DFT results

SiO2/Si(001) stack, Si atom (bonded to 1 H at 1.48 Å and 3 Si at 2.33 to 2.34 Å; bonded to the added H; 1.9 Å into the Si from the interface) at P on Si's site with added H (charge 0; 3.2 Å into the Si from the interface) in a stack by r²SCAN ΔSCF on HSE06 geometries (remark: atoms' shifts narrowly missed their lab check; one small model of the interface; the frozen core made Si's shifts 12% too large in test molecules) -> Si 2p binding energy shift with respect to the same atom without the defect -0.22 eV